| Compound | Space group | System | Theory | Remark | Result |
|---|---|---|---|---|---|
| wurtzite CdS | P63mc | Re on Cd's site | r2SCAN+rVV10 with HSE06 band edges | such peaks were too low in GaN | emission peak if radiative (electron capture at charge +2) 1.01 eV |
| amorphous In-Ga-Zn-O (In:Ga:Zn = 1:1:2) | - | O atom (bonded to 2 Ga and 1 Zn; 2.93 Å from the defect) at an O vacancy holding one H (charge +1; as H on metal; the missing O was bonded to 1 In, 1 Ga and 2 Zn; nearest metals Ga at 1.8 Å, Zn at 2.2 Å, In at 2.5 Å, Zn at 2.9 Å and Ga at 3.2 Å) | r²SCAN | not checked against measurements; a learned potential made the glass; without the cell's charged background, about 0.2 eV higher per unit of positive charge; with the core hole its sign may differ | initial-state O 1s binding-energy shift (relative to its element's mean in the defect-free film) 0.05 eV; initial-state O 1s binding-energy shift (relative to the same atom without the defect) -0.01 eV |